At the the study of adsorption in HSE06+D4 (starting from r²SCAN's structures) level, the (10-10) Cu2LaNi3 surface [#191] shows an oxygen adsorption energy E_ads at the HSE06-D4 level of -2.05 eV, a nitrogen adsorption energy E_ads at the HSE06-D4 level of -1.09 eV and a nitrogen adsorption energy minus oxygen adsorption energy using HSE06 with the D4 dispersion correction of 0.96 eV.